{"compound": "ordered Sn₀.₅Ge₀.₅Se₀.₅Te₀.₅", "space_group": "R3m, #160", "system": "+1% isotropic strain within the (101̄0) plane", "method": "DFT (PBEsol)", "V/N [Å^3/atom]": 27}
{"compound": "BiNi2GaO6", "space_group": "R3", "system": "-3.6% biaxial strain in the (11-20) plane, other dimensions held", "method": "DFT (PBEsol)", "magnetic moment [μB/atom]": 0.2}
{"compound": "TiRhCoPb", "space_group": "F-43m", "method": "HISS", "remark": "not the ground state", "DOS near EF (about ±0.2 eV) [states/eV per atom]": 0.082, "spin polarisation near the Fermi level [%]": 99.81, "Voigt–Reuss–Hill shear modulus [GPa]": 55.62, "VRH-averaged elastic modulus E [GPa]": 150.4, "c11 [GPa]": 212.0, "c12 [GPa]": 148.3}
{"compound": "barium niobium iron sulfide (Ba₃NbFe₂S₉)", "space_group": "P3̄m1, #164", "method": "PET-OMat-S (machine-learned potential)", "minimum optical phonon frequency ω_min at the Γ point (imaginary modes negative) [cm-1]": -120.3}
{"compound": "Mn2Ag3Al", "space_group": "P4mm", "method": "DFT (PBEsol)", "DOS near EF (about ±0.2 eV) [states/eV per atom]": 0.648, "spin polarisation near the Fermi level [%]": -50.22, "max. atomic spin moment ms [μ_B]": 3.579}
{"compound": "hafnium zirconium vanadium nitride (HfZr₂VN₄)", "space_group": "Cm, #8", "system": "uniaxial strain ∥ [100]: +1.5%, transverse dimensions constant", "method": "HISS", "theoretical band gap [eV]": 0.0}
{"compound": "rubidium calcium lead bromide (Rb₂CaPbBr₆)", "space_group": "Fm3̄m, #225", "method": "PET-OMAD-S (machine-learned potential)", "V/N [Å^3/atom]": 38}
{"compound": "ordered Ta₀.₅Nb₀.₅WSi₂C₄", "space_group": "Cm, #8", "method": "r2SCAN meta-GGA", "E_form [eV atom⁻¹]": 0.0}
{"compound": "HfSe₄Te", "space_group": "C2/m, #12", "method": "rev-vdW-DF2", "E_form [eV atom⁻¹]": -0.7}
{"compound": "KLaSSe", "space_group": "R3m", "method": "DFT (PBEsol)", "minimum optical phonon frequency ω_min at the Γ point (imaginary modes negative) [cm-1]": 93.71}
{"compound": "AsC₂GeW₄", "space_group": "P6̄m2, #187", "method": "MACE-MPA-0 (machine-learned potential)", "bulk modulus B0 [GPa]": 225}
{"compound": "Al₂AsGaN₂", "space_group": "P3m1, #156", "system": "(101̄0) biaxial strain, ε∥ = +1.5%, ε⊥ = 0", "method": "N12", "DOS near EF (about ±0.4 eV) [states/eV per atom]": 0.169}
{"compound": "cesium silver gold sulfide (Cs₆AgAuS₂)", "space_group": "P6̄m2, #187", "method": "r2SCAN meta-GGA", "remark": "doubtful", "direction-averaged hole mass mh (harmonic mean) [m₀]": 3.505}
{"compound": "Na6CrFeSi2C2O14", "space_group": "Pm", "system": "+2.25% shear strain between [010] and [100]", "method": "HSE06 hybrid DFT", "remark": "not the ground state", "max. atomic spin moment ms [μ_B]": 4.129, "elastic strain energy [meV atom⁻¹]": 0.650, "shear stress τ [GPa]": 0.803}
{"compound": "Ti5Mo4", "space_group": "P-3m1", "system": "+2.4% biaxial strain in the (10-10) plane, other dimensions held", "method": "HSE03", "DOS near EF (about ±0.2 eV) [states/eV per atom]": 0.911, "elastic strain energy [meV atom⁻¹]": 21.00, "average in-plane stress (tensile positive) [GPa]": 8.158}
{"compound": "C₂MgN₄Sn", "space_group": "R3̄m, #166", "method": "r2SCAN meta-GGA", "c13 [GPa]": 71.95, "c33 [GPa]": 264.3, "c44 [GPa]": 12.03, "νH": 0.385, "polycrystalline P-wave velocity [km/s]": 5.472, "speed of sound (shear waves, polycrystal) [km/s]": 2.368}
{"compound": "Sn4C3O", "space_group": "Cmmm", "method": "DFT (PBEsol)", "E_form [eV atom⁻¹]": 0.6}
{"compound": "zirconium titanium vanadium sulfide (Zr₂TiVS₈)", "space_group": "P3̄m1, #164", "method": "rev-vdW-DF2", "V/N [Å^3/atom]": 20}
{"compound": "V3W2", "space_group": "C2/m", "method": "PET-OMat-S (machine-learned potential)", "E_form [eV atom⁻¹]": -0.1}
{"compound": "Br₂C₄F₆Te", "space_group": "C2/c, #15", "system": "at 6 gigapascals", "method": "r2SCAN+rVV10", "V/N [Å^3/atom]": 14}
{"compound": "brookite O₂Ti", "space_group": "Pbca, #61", "system": "-0.75% isotropic strain within the (001) plane", "method": "DFT (PBEsol)", "CBM effective mass [m₀]": 1.30, "expt.": "unstrained O2Ti (anatase, I41/amd): electron mass 1 m_e (smallest effective mass, slightly oxygen-deficient)"}
{"compound": "copper iridium tin selenide (CuIrSnSe₄)", "space_group": "Imma, #74", "method": "optB88-vdW", "remark": "doubtful: it includes the strain energy of another functional's geometry", "E_form [eV atom⁻¹]": -0.3}
{"compound": "PtRe₃S₄Te₄", "space_group": "R3m, #160", "method": "HSE06 hybrid DFT", "DOS near EF (about ±0.4 eV) [states/eV per atom]": 0.317}
{"compound": "LaPtAu2", "space_group": "C2/c", "system": "+1.6% uniaxial strain along [100]", "method": "r2SCAN meta-GGA", "DOS near EF (about ±0.2 eV) [states/eV per atom]": 0.364, "elastic strain energy [meV atom⁻¹]": 1.067, "stress along the uniaxial loading direction (positive for tension) [GPa]": 1.015}
{"compound": "niobium tungsten selenide (NbW₂Se₆)", "space_group": "Cm, #8", "method": "BEEF-vdW", "theoretical band gap [eV]": 0.0}
{"compound": "SrPtCuGa₂ intermetallic", "space_group": "P4/nmm, #129", "system": "+1.5% isotropic strain within the (001) plane", "method": "r2SCAN meta-GGA", "elastic strain energy [meV atom⁻¹]": 1.864, "average in-plane stress (tensile positive) [GPa]": 1.037}
{"compound": "AsAu₃Ba₆Sb₂", "space_group": "C2/m, #12", "system": "atomic ordering with C2/m symmetry", "method": "DFT (PBEsol)", "bulk modulus B0 [GPa]": 38}
{"compound": "GeO₄Ti", "space_group": "I4̄m2, #119", "method": "HSE06 hybrid DFT", "theoretical band gap [eV]": 4.0}
{"compound": "Rh₂In₃ intermetallic", "space_group": "P3̄m1, #164", "method": "optPBE-vdW", "remark": "doubtful: it includes the strain energy of another functional's geometry", "E_form [eV atom⁻¹]": -0.3}
{"compound": "SrRhH6", "space_group": "R-3m", "method": "DFT (PBEsol)", "ρ [g/cm3]": 4.198, "average nearest-neighbor distance [Å]": 1.750, "a [Å]": 6.386, "cell length c [Å]": 6.604, "mean distance between the H site and its first-shell neighbors [Å]": 1.649}
{"compound": "magnesium aluminum telluride (MgAl₂Te₄)", "space_group": "Ama2, #40", "method": "DFT-LDA", "remark": "doubtful: it includes the strain energy of another functional's geometry", "E_form [eV atom⁻¹]": -0.5}
{"compound": "La₂PdAuAg₄ intermetallic", "space_group": "P1, #1", "system": "ordered P1 structure with 33% unlike-atom pairs", "method": "HSE06 hybrid DFT", "DOS near EF (about ±0.4 eV) [states/eV per atom]": 0.332}